NbRhAs$_{2}$ [Pnma] by mBEEF => density of states N(E) averaged over approximately E$_{F}$ ± 0.4 eV 0.453 states/eV per atom
Ti$_{2}$Fe$_{2}$Rh$_{2}$GaAl [P-4m2], Nb-on-Ti substitution (site 2 of 2), 1 in 8 by r²SCAN => lattice parameter along the a axis 4.202 Å, lattice parameter c 5.941 Å, ⟨d$_{NN}$⟩ (dopant site, 8-fold coordination) 2.579 Å, per-atom volume change ΔV/V$_{0}$ 0.855 %
Al$_{7}$P$_{2}$As$_{3}$Sb$_{2}$ [R3m] by r²SCAN => lattice parameter along the a axis 4.071 Å, lattice parameter c 70.03 Å
MnCoPt$_{2}$Ni$_{2}$ [P2/m], (001)-oriented surface, 19.0 Å film by HISS => WF 4.6 eV
HgZnSSe [P222$_{1}$], (110)-oriented surface, 16.3 Å film by AM05 => CBM depth below vacuum 4.4 eV
PdAu$_{2}$Sn$_{2}$ [C2/c], neutral Sn antisite on the Pd site, 30-atom cell, from the pure elements by HSE06 (remark: doubtful: it includes the strain energy of another functional's geometry) => E$_{f}$ 1.4 eV
VW$_{2}$CN$_{2}$ [P-6m2], neutral vanadium vacancy defect, 24-atom cell by PBEsol+DMFT => largest lasting magnetic moment of any d shell in the paramagnetic regime 0.611 Bohr magnetons, instantaneous d-shell moment (maximum over sites) 1.786 Bohr magnetons
VRuCoPt [Pmmm], neutral Pt vacancy defect, 32-atom cell by HSE06 => density of states N(E) averaged over approximately E$_{F}$ ± 0.4 eV 0.436 states/eV per atom
Ca$_{2}$IrPt$_{3}$Al$_{4}$ [C222], Sn-on-Al substitution (site 1 of 3), 1 in 12 by r²SCAN => density of states N(E) averaged over approximately E$_{F}$ ± 0.4 eV 0.387 states/eV per atom
La2Co3RhPt6 [C2/m] by r²SCAN (remark: not the ground state) => E$_{form}$ -0.6 eV per atom
Mg3HfCo8 [P3m1], neutral Hf-on-Co antisite (site 4 of 4), 36-atom cell, from the pure elements by PBEsol => E$_{f}$ 1.1 eV
B1 cadmium oxide, S-on-O substitution, 1 in 16 by r²SCAN => lattice parameter along the a axis 4.757 Å, ⟨d$_{NN}$⟩ (dopant site, 6-fold coordination) 2.525 Å, per-atom volume change ΔV/V$_{0}$ 3.268 %
FeNi$_{6}$ [R-3] by HSE06 (remark: doubtful: it includes the strain energy of another functional's geometry) => E$_{form}$ -0.1 eV per atom
M-gadolinium tantalate, Ni-on-Ta substitution, 1 in 4 by r²SCAN => substitutional energy 11.1 eV
CsCdAs [P4/nmm], (100)-oriented surface, 9.2 Å film by HSE06 => mean nearest-neighbour distance 3.010 Å, film thickness t from the outermost nuclear positions 7.592 Å, shortest interatomic distance 2.638 Å
Ti3Ni [Cmcm], (001) surface, 4.1 Å film by PBEsol => WF 4.0 eV